Simulation summary

LiI (P63mc) (-2.25% biaxial strain in the (0001) plane) was studied in PBEsol, where its strain normal to the (0001) plane equals 2.258 %.

InSbSe₂Te (No. 160) (+1% biaxial strain in the (0001) plane) was studied in PBE+D3(BJ), where its strain normal to the (0001) plane equals -1.212 %.

Within PBEsol, WZ InP (+1% biaxial strain in the (0001) plane) is found to have a strain normal to the (0001) plane of -0.555 %.

Within LDA, In₃P₂As (No. 156) (-1.5% biaxial strain in the (0001) plane) is found to have a strain normal to the (0001) plane of 0.958 %.

Within PBE, Ta₄VC₅ (No. 166) (+1% biaxial strain in the (0001) plane) is found to have a strain normal to the (0001) plane of -0.761 %.

Co₂Ni₂Cu (No. 166) (-1.5% biaxial strain in the (0001) plane) was studied in PBEsol, where its strain normal to the (0001) plane equals 0.861 %.

Within LDA, hcp Tm (+3% biaxial strain in the (0001) plane) is found to have a strain normal to the (0001) plane of -0.780 %.

In4TeSeS2 (P3m1) (-3% biaxial strain in the (0001) plane) was studied in PBE+D3(BJ), where its strain normal to the (0001) plane equals 2.247 %.

HfZrMo₄N₆ (No. 149) (+0.5% biaxial strain in the (0001) plane) was studied in r2SCAN, where its strain normal to the (0001) plane equals -0.262 %.

NiAs-type AlP (-0.5% biaxial strain in the (0001) plane) was studied in PBEsol, where its strain normal to the (0001) plane equals 0.237 %.

Cd2AsCl (P3m1) (-1% biaxial strain in the (0001) plane) was studied in PBE, where its strain normal to the (0001) plane equals 1.041 %.

Within PBE+D3(BJ), Pt3Se4S2 (R3) (+1% biaxial strain in the (0001) plane) is found to have a strain normal to the (0001) plane of -1.419 %.

Within PBE, Cd₄Se₃Te (No. 156) (-2.4% biaxial strain in the (0001) plane) is found to have a strain normal to the (0001) plane of 2.093 %.

Within PBEsol, In₃AlGa₂P₆ (No. 157) (-2% biaxial strain in the (0001) plane) is found to have a strain normal to the (0001) plane of 1.018 %.

Within PBE, Mn₃Co₃S₈ (No. 166) (-1.2% biaxial strain in the (0001) plane) is found to have a strain normal to the (0001) plane of 0.896 %.

Within LDA, Fe2Pt3 (R-3m) (-1.5% biaxial strain in the (0001) plane) is found to have a strain normal to the (0001) plane of 3.219 %.

Within PBE+D3(BJ), Ti₂S₃Se (No. 156) (-0.8% biaxial strain in the (0001) plane) is found to have a strain normal to the (0001) plane of 0.369 %.

SnSi₄ (No. 160) (+1.2% biaxial strain in the (0001) plane) was studied in PBEsol, where its strain normal to the (0001) plane equals -0.539 %.

Within PBE, CoTe (No. 194) (-0.75% biaxial strain in the (0001) plane) is found to have a strain normal to the (0001) plane of 0.617 %.

Within PBE, Hf4ZrC5 (R-3m) (-2% biaxial strain in the (0001) plane) is found to have a strain normal to the (0001) plane of 1.080 %.

HfSiC₂ (No. 186) (+0.5% biaxial strain in the (0001) plane) was studied in PBE, where its strain normal to the (0001) plane equals -0.259 %.

Within PBEsol, Pb4S3Se (R-3m) (-1.5% biaxial strain in the (0001) plane) is found to have a strain normal to the (0001) plane of 1.619 %.

SnSi3Ge4 (P3m1) (+3.6% biaxial strain in the (0001) plane) was studied in PBE, where its strain normal to the (0001) plane equals -0.831 %.

AgAsS2 (R-3) (+1% biaxial strain in the (0001) plane) was studied in PBEsol, where its strain normal to the (0001) plane equals -1.772 %.

Within PBE, Ge₁₅Si (No. 156) (-1.2% biaxial strain in the (0001) plane) is found to have a strain normal to the (0001) plane of 0.431 %.

Within PBEsol, In2Ga2P3As (R3m) (+3% biaxial strain in the (0001) plane) is found to have a strain normal to the (0001) plane of -1.535 %.

NbW₃CrN₅ (No. 156) (-1.5% biaxial strain in the (0001) plane) was studied in PBE, where its strain normal to the (0001) plane equals 0.844 %.

CdZnO2 (P3m1) (+2% biaxial strain in the (0001) plane) was studied in PBE, where its strain normal to the (0001) plane equals -1.921 %.

Within PBE, MgZnSe2 (P3m1) (+0.8% biaxial strain in the (0001) plane) is found to have a strain normal to the (0001) plane of -0.579 %.

Bi₄TeSe₃ (No. 166) (+1% biaxial strain in the (0001) plane) was studied in PBEsol, where its strain normal to the (0001) plane equals -1.675 %.

Within PBE+D3(BJ), InGaSSe (No. 160) (+0.8% biaxial strain in the (0001) plane) is found to have a strain normal to the (0001) plane of -0.534 %.

Sb₂S₃ (No. 166) (+1% biaxial strain in the (0001) plane) was studied in PBE+D3(BJ), where its strain normal to the (0001) plane equals -1.049 %.